Computed values

We ran r²SCAN+rVV10 on the P4mm polymorph of PbTiO<sub>3</sub> in the bulk (at -3% biaxial strain in its (001) plane) (remark: not checked against measurements) and found that its edge a of its 5-atom cell is 3.762 Å, its edge b of its 5-atom cell is 3.762 Å and its edge c of its 5-atom cell is 4.567 Å.